Crystal, Case, Method, Density [g/cm³], Effective polar phonon frequency [cm-1]
polar orthorhombic (Pca21) Hf0.25Zr0.75O2 with Ge on 6.25% of the cation sites, "stress-free, one quasi-random Zr23Hf7Ge2O64 cell", r2SCAN+rVV10, 6.965, 292
polar orthorhombic (Pca21) HfO2 with Sc on 12.5% of the cation sites and Nb on 12.5% of the cation sites, "stress-free, one quasi-random Hf24Sc4Nb4O64 cell", r2SCAN+rVV10, 9.287, 308
"Sc-doped m-ZrO2 (space group P21/c), 6.25 cat.% Sc, with 1.56% compensating and 3.12% uncompensated vacancies on the O sites", "stress-free, one quasi-random Zr30Sc2O61 cell", r2SCAN+rVV10, 5.646, 354
"Mo-doped m-ZrO2 (space group P21/c), 6.25% Mo and 3.12% charge-compensating vacancies on the cation sites", "stress-free, one quasi-random Zr29Mo2O64 cell", r2SCAN+rVV10, 5.780, 343